Calculated properties

According to r²SCAN+rVV10, AlHMe2 adsorbed on Si(100)-(2×1), with one Cl on each dimer atom (undissociated, 0.85 molecules/nm²) (remark: at best metastable, as a reacted form is lower in r2SCAN+rVV10) has a shortest bond from adsorbate Al to surface Cl of 2.53 Å and a largest change in Al-H bond length on adsorption of 0.044 Å.

According to r²SCAN+rVV10, Ge(100)-(2×1) with one Cl on each dimer atom, with adsorbed AlMe2Cl (undissociated, 0.78 molecules/nm²) (remark: at best metastable, as a reacted form is lower in r2SCAN+rVV10) has a shortest bond from adsorbate Al to surface Cl of 2.50 Å and a largest change in Al-Cl bond length on adsorption of 0.135 Å.